Computed values

* AlNaSe3SnTe (P1, no. 1), at 6 GPa: DFT (PBEsol) computed minimum direct band gap 1.350 eV
* Ga4AlPN3Sb (Cm): hybrid DFT (HSE06) mean atomic volume 15.4 Å³/atom